{"compound": "GaAlSb2", "space_group": "P-4m2", "system": "interstitial Mo, an ordered alloy", "method": "DD-RSH-CAM", "minimum Mo–Ga interatomic distance in charge state +2 [Å]": 2.71, "minimum Mo–Al interatomic distance in charge state +1 [Å]": 2.69, "minimum Mo–Ga interatomic distance in charge state 0 [Å]": 2.63}